Computed values

When an O vacancy near the interface of HfO2/SiO2 on Si(110) (0.3 Å into the amorphous SiO2 from interface 2, the first interface of SiO2 with HfO2, at a site bonded to 1 Hf + 1 Si, Fermi level at the VBM of Si, against O2 molecules) is calculated with HSE (remark: one site in one model; not checked against measurements), the defect formation energy E_f for q = 0 is 5.39 eV. We ran PBEsol + non-self-consistent spin-orbit coupling on rescaled r2SCAN geometries on a free-standing 1.43 nm thick (001) film of Ru2Al3 (space group I4/mmm, #139) (10 atomic layers thick, terminated on each side by Al 1.26 Å above the next Ru plane before relaxation, current in the [010] direction at 300 K) (remark: not checked against measurements) and found that its Sharvin conductance per width GSh/W at a Fermi-level offset of -0.2 eV is 10.4 G₀/nm, its Sharvin conductance per width GSh/W at a Fermi-level offset of -0.1 eV is 9.55 G₀/nm, its Sharvin conductance per width GSh/W at a Fermi-level offset of +0.1 eV is 8.61 G₀/nm and its Sharvin conductance per width GSh/W at a Fermi-level offset of +0.2 eV is 8.12 G₀/nm. When an N atom (in C2H6N; bonded to 2 C, and to 2 Cu of the surface) of the adsorbed product of the step Ti(NMe2)4 → Ti(NMe2)3* + NMe2* on adsorbate-free Cu(100) (adsorption density 0.99 nm⁻²) is calculated with r2SCAN ΔSCF on r2SCAN+rVV10 geometries (remark: its lab check passed, but had no case like this; the product may have lower forms), the N 1s binding energy (referenced to the Fermi level, calibrated to one measured line) is 397.82 eV. When Ti-site-substituted PbTiO3 in the perovskite structure (6 Zr per 8 f.u.) (one SQS, stress-free, space group Cc) is calculated with r2SCAN+rVV10 (remark: not checked against measurements), the average Pb–ligand bond length is 2.630 Å, the minimum bond length around Pb is 2.386 Å, the Pb effective coordination number is 6.9, the maximum displacement d_max of Pb from its ideal site is 0.56 Å, the average Zr–ligand bond length is 2.090 Å and the minimum bond length around Zr is 2.018 Å. We ran r²SCAN on Mn impurity at the (11-24) symmetric tilt boundary with [1-100] tilt axis in hexagonal close-packed Ru (solute concentration at the boundary of 1 atom/0.65 nm²) (remark: this method missed its lab check) and found that its segregation energy at the most stable site, relative to a substitutional site in bulk Ru (negative = favorable segregation) is -0.40 eV. We ran harmonic transition-state theory on RPBE//rev-vdW-DF2 on the reaction Al(C2H5)3* → Al(C2H5)2* + C2H5* on Al-terminated RuAl(100) precovered with 1.9 dmbd per nm² (1.61 nm² cell, dmbd: 2,3-dimethylbutadiene) (remark: the layer rearranges into a higher form than its reference, and a lower one may exist; may be too fast, as any rise to the separated fragments isn't counted) and found that its log10 of the reactive sticking coefficient at 300 °C, neglecting site blocking by the layer is -29.5. We ran r2SCAN ΔSCF on r2SCAN+rVV10 geometries on an N atom (in C4H12NSi; bonded to 2 C and Si) of the adsorbed product of the step O-H* + SiH2(NEt2)2 → O-SiH2(NEt2)* + HNEt2 on wurtzite ZnO(10-10) hydroxylated to 3.0 terminal and 3.0 bridging OH plus 3.0 adsorbed H2O per nm² (adsorption density 0.75 nm⁻²) (remark: not checked against measurements; the product may have lower forms) and found that its N 1s binding energy shift with respect to N bonded to 2 C and Si in vapour-phase SiH2(NEt2)2 is -0.82 eV, its initial-state part of the N 1s shift (relative to N bonded to 2 C and Si in gaseous SiH2(NEt2)2) is 0.06 eV and its final-state (screening) part of the N 1s shift (relative to N bonded to 2 C and Si in gaseous SiH2(NEt2)2) is -0.88 eV. When one iron atom on free-standing graphene with a six-atom hole (one ring) whose 6 rim atoms each carry one hydrogen atom is calculated with HSE06+rVV10 on r2SCAN+rVV10 geometries (remark: not checked against measurements; the top is a crossing of two electronic states; assumes that the spin changes freely), the energy barrier for passing through the monolayer from the landing site is 1.14 eV. When one Cl atom on suspended graphene containing a double vacancy with its 4 rim C atoms replaced by N (at the TS for diffusion through the layer) is calculated with HSE06-D3(BJ) on r2SCAN+rVV10 geometries (remark: the spin state depends on the k-mesh), the net magnetic moment is 1 Bohr magnetons. We ran DD-PBE0 on HSE06 geometries on a Ga_P center in cubic gallium monophosphide (charge -1, spin 1/2, about Cs symmetry, nucleus: P with 4 Ga at 2.35 to 2.41 Å, 3.78 Å from the atom with the most spin, mean of 2 alike) (remark: the isotropic part lacks core polarization) and found that its isotropic component of the phosphorus-31 hyperfine tensor is 59.9 MHz and its ³¹P dipolar HFC A_dip (A∥ = A_iso + 2A_dip) is 16.2 MHz. When *CH2C(OH)CHCO → *CH2C(O)CHCO + *H over Pt(111) is calculated with r2SCAN+rVV10//rev-vdW-DF2 (remark: the same calculation in rev-vdW-DF2 missed its lab check), the reaction barrier measured from the adsorbed reactant is 0.63 eV and the transition-state energy relative to the gas-phase reactant is -2.74 eV. When the band of the bend of OH bonded to Si (mixed with the Si-O stretch of OH bonded to Si; the higher in wavenumber of 2 such; one mode per cell) at the reacting site after the step O-H* + HfCl4 → O-HfCl3* + HCl on α-cristobalite SiO2(101) with 4.9 single silanols per nm² (1.6 nm² cell) is calculated with rev-vdW-DF2 (remark: such values missed their lab check in r2SCAN+rVV10; the product may have lower forms), the harmonic normal-mode frequency is 895 cm⁻¹. We ran GGA-PBEsol on a free-standing 0.73 nm thick (110) film of nickel (Ni) (space group Fm-3m, #225) (conduction along [1-10] at 300 K, 6 atomic planes thick) (remark: not checked against measurements) and found that its ballistic conductance per unit width is 15.2 G₀/nm, its ballistic conductance per unit area is 1.61 ×10¹⁵ S/m², its ballistic G/A as a fraction of the bulk value is 0.845, its conductivity ratio σ/σ_bulk assuming equal, constant relaxation times is 0.849 and its G↑/(G↑ + G↓) in the ballistic limit (↑ = majority spin) is 34 %. We ran r²SCAN on a C_O-Nb_Hf pair in baddeleyite-type hafnium(IV) oxide (lowest-energy configuration for each charge state) (remark: the supercell may bias an open shell's anisotropy; not checked against measurements) and found that its lowest principal value of the elastic dipole tensor for q = +2, EF = E_VBM (positive = expansive) is -2.5 eV, its middle of the three eigenvalues of the elastic dipole P, charge state q = +2, Fermi level pinned at the VBM, P > 0 for expansion is 2.6 eV and its P_max(q = +2, EF = E_VBM), largest eigenvalue of the elastic dipole tensor (positive = expansion) is 5.9 eV. We ran harmonic transition-state theory on rev-vdW-DF2 on the reaction HfCpCl3* + SiI3* → HfCpCl2* + SiClI3* on Si-terminated HfSi(210) (axes b < c < a) (remark: this method missed its lab check on barriers; an adsorbate has partly split; the barrier may be too low, as DFT didn't follow the whole path) and found that its log10 of the forward rate constant in s⁻¹ at 200 °C, per site at unit coverages is -5.8, its log10 of the forward rate constant in s⁻¹ at 300 °C, per site at unit coverages is -2.5 and its log10 of the forward rate constant in s⁻¹ at 400 °C, per site at unit coverages is -0.1. We ran r²SCAN on an O atom (bonded to 1 Ga and 3 Zn; 2.83 Å from the defect) at interstitial H (charge +1; as a hydroxyl; nearest metals Zn at 2.2 Å, Zn at 2.4 Å, Ga at 2.4 Å, In at 2.7 Å and Zn at 2.8 Å) in amorphous InGaZnO_x (In/Ga/Zn molar ratio 1/3/6) (remark: such values missed their lab check; a learned potential made the glass) and found that its ¹⁷O quadrupolar coupling constant C_Q is -2.66 MHz and its asymmetry parameter of the nuclear quadrupole interaction is 0.34. We ran transition-state theory on RPBE with r2SCAN+rVV10's prefactor on a single molybdenum adatom at the B-type step edge, with its triangular microfacet, on osmium (0001) (remark: the same calculation in r2SCAN+rVV10 missed its lab check on barriers; the prefactor is assumed, and may be tenfold off) and found that its per-path rate constant for interlayer exchange down the step at 25 °C is 1e-05 s⁻¹, its per-path rate constant for interlayer exchange down the step at 100 °C is 0.033 s⁻¹, its per-path rate constant for interlayer exchange down the step at 250 °C is 340 s⁻¹ and its per-path rate constant for interlayer exchange down the step at 400 °C is 56000 s⁻¹. We ran RPBE//r2SCAN+rVV10 on the etch step (*Ge)(*Si)(*SiCl)GeCl + H(g) → (*Ge)(*Si)GeHCl + *SiCl• (H• breaking the Ge-Si dimer bond, from the Ge side) on dimerized Si0.5Ge0.5(100)-(2×1) with all dimer atoms singly capped by chlorine (at a site with one Ge that starts bonded to Cl at 2.16, Si at 2.41, Si at 2.47 and Ge at 2.44 Å, whose 2.47 Å bond breaks, 1.22 nm² cell) (remark: not checked against measurements; one random arrangement of the alloy) and found that its ΔE (separated reactants → product) is -0.92 eV. When a Cl atom (bonded to Si, and to Al of the surface; one of 2 alike) of intact adsorbed SiH2Cl2 on AlN(0001) slab with three F adatoms per four first-layer Al atoms (adsorption density 1.00 nm⁻²) is calculated with HSE06 ΔSCF on r2SCAN+rVV10 geometries (remark: its lab check passed, but had no case like this; the slab has an unscreened polarization field; the slab's own field lowers the top's lines by roughly 0.55 eV against the substrate's; at best metastable, as a reacted form is lower; a bond of the surface opens), the Cl 2p3/2 BE (vs. E_vac of the adsorbate-free surface, one-point calibration to experiment) is 206.85 eV. We ran HSE06-D3(BJ)//r2SCAN+rVV10 with a ωB97M-V cluster correction on the etch step (*Ge)3GeCl + HCl(g) → (*Ge)2GeCl2 + *GeH (HCl breaking the Ge-Ge back bond) on Ge(111), with one H on each top Ge atom (1.25 nm² cell) (remark: not checked against measurements) and found that its binding energy of the reactant to the surface (negative if bound) is -0.22 eV and its ΔE (separated reactants → product) is 0.48 eV. When a Zn atom (bonded to 4 O; 2.84 Å from the defect) at interstitial H (charge -1; as a hydroxyl; nearest metals In at 2.5 Å, Zn at 2.5 Å, Zn at 2.6 Å, Zn at 2.6 Å and Zn at 2.7 Å) in In-Zn-O in the amorphous phase (In:Zn at. ratio 1:3) is calculated with r²SCAN (remark: such values missed their lab check; a learned potential made the glass; it may ionize in a larger cell; metals trap two of the electrons, and in HSE06 such forms are almost never as stable as charge +1; includes a lasting rearrangement of the glass), the ⁶⁷Zn quadrupole coupling constant (C_Q) is 18.0 MHz and the asymmetry parameter of the nuclear quadrupole interaction is 0.83. When the (0001) surface plane of rhenium (Re) (space group P6_3/mmc, #194) (bulk cleaved between atomic layers separated by 2.23 Å, 17.8 Å slab, 1×1 in-plane cell, outermost Re after relaxation) is calculated with r²SCAN (remark: in r2SCAN the structure is unstable, or nearly so, even before it's strained; may depend on the slab's thickness), the z − z_bulk (z along the outward surface normal) is -0.11 Å, the displacement parallel to the surface from the ideal bulk site is 0.00 Å, the Bader charge is -0.08 e and the minimum Re-Re distance is 2.624 Å. We ran PBEsol ΔSCF on r2SCAN+rVV10 geometries on an O atom (in C4H10AlO; bonded to C and Al, and to La of the surface; accepting 2 H bonds from O) of the adsorbed product of the step O-H* + AlMe2(OiPr) → O-AlMe(OiPr)* + CH4 on hydroxylated hexagonal La2O3(0001) (10.0 OH/nm²) (adsorption density 0.83 nm⁻²) (remark: its lab check passed, but had no case like this; one of several forms of this termination; the surface is metastable, as it has a lower form; the product may have lower forms; a little less sure, as it converged slowly) and found that its O 1s BE (vs. E_vac of the adsorbate-free surface, one-point calibration to experiment) is 535.12 eV. When Al(acac) adsorbed on Al/Cu-terminated η2-CuAl(001) (axes b < c < a) (acac: acetylacetonate) is calculated with rev-vdW-DF2, the total net Bader charge summed over the adsorbate atoms is -1.27 e, the ΔΦ (after minus before adsorption) at one adsorbate per 1.23 nm² is -0.33 eV and the highest-frequency harmonic mode of the adsorbate is 3060 cm⁻¹.